Hf(N(CH₃)₂)4/SiH₂I₂ thermal ALD of HfSi on the Si-terminated HfSi(210) surface (axes b < c < a), doses: 10 Pa for 2 s then 100 Pa for 10 s, with 5 s purges by a mean-field microkinetic model on optB88-vdW//rev-vdW-DF2 (worse than guessing on published processes) (remark: this model missed its lab check; growth from the precursor alone may be false; the model has no sink for the precursor's carbon, so any that stays limits growth; some by-products' volatility is assumed; saturation is unsure, as dense layers rebuild the surface; no growth of HfSi, with solid C favoured; that may be false, as this functional puts deposition too far uphill; the precursor alone deposits more if its residues can form a compound) -> net Hf growth per cycle (400 °C) 0.12 atoms/nm², net Si growth per cycle (400 °C) 0.23 atoms/nm²